| Crystal | Space group | Case | Method | Remark | Result |
|---|---|---|---|---|---|
| BeCN<sub>2</sub> | I4<sub>1</sub>22, #98 | - | r2SCAN meta-GGA | - | total magnetic moment per atom 0.0 Bohr magnetons per atom |
| Ba2AgSbTe | P63/mmc | - | r2SCAN+rVV10 | - | V/N 36 Å³ per atom |
| As<sub>6</sub>BeSi<sub>3</sub>Zn<sub>2</sub> | C2, #5 | - | HSE06 hybrid DFT | - | calculated min. direct gap 1.75 eV |
| AlTaN2 | P63/mmc | (10-11) surface | r2SCAN meta-GGA | - | γ<sub>surf</sub> 2.6 J m-2 |
| C<sub>2</sub>Hg<sub>3</sub>MoNb<sub>3</sub>Pd | P-3m1, #164 | - | r2SCAN meta-GGA | - | calculated electronic band gap 0.0 eV |
| NO<sub>2</sub>TiY | P2<sub>1</sub>2<sub>1</sub>2<sub>1</sub>, #19 | - | r2SCAN meta-GGA | - | formation enthalpy -3.0 eV per atom |
| Bi<sub>5</sub>Nb<sub>2</sub>O<sub>54</sub>Ta<sub>15</sub>Ti<sub>2</sub> | P1, #1 | - | r2SCANh | - | V/N 12 Å³ per atom |
| Ca9Si4O16(O2) | P21/c | - | r2SCAN meta-GGA | - | E<sub>ST</sub>(h⁺) 1.54 eV; STH level depth 2.98 eV; O-site self-trapped hole (STH) level above the valence band edge 2.98 eV |
| GaIn<sub>3</sub>Pt<sub>4</sub>Ta<sub>4</sub>(1 1 0) | P-43m, #215 | - | r2SCAN+rVV10 | - | γ<sub>surf</sub> 2.4 J m-2 |
| Li<sub>2</sub>MgSe<sub>4</sub>Sn(2 3 0) | Pmn2<sub>1</sub>, #31 | - | r2SCAN+rVV10 | - | γ<sub>surf</sub> 0.4 J m-2 |
| Ag<sub>2</sub>CdS<sub>4</sub>Si | I-4, #82 | - | r2SCAN+rVV10 | - | formation enthalpy -0.6 eV per atom |
| O<sub>8</sub>SiSn<sub>6</sub>(1 1 0) | F-43m, #216 | - | the study of adsorption in HSE06 (starting from r2SCAN's structures) | at this coverage | OH adsorption energy (HSE06) 0.72 eV |